Simulation summary

1. MgIn₂ (C2/m, no. 12), neutral Mg on the In site, 27 atoms per supercell: DFT-PBEsol density of states within about 0.4 eV of the Fermi level 0.413 states/eV per atom
2. WSSe (P3̄m1, no. 164): PBE+D3(BJ) lattice constant a 3.214 Å, lattice constant c 24.91 Å, density 8.792 g/cm³, mean distance to the nearest neighbour 2.452 Å, mean spacing of the layers 6.226 Å
3. delta-MoN (P6₃mc, no. 186), O-for-N substitution (site 2 of 2), 1-in-16 replacement: PW91 density of states within about 0.4 eV of the Fermi level 0.378 states/eV per atom
4. Cs2BrCl (R-3m), (11-20) surface, 7.5 Å film: LAK (remark: doubtful: it includes the strain energy of another functional's geometry) surface energy 0.25 J/m2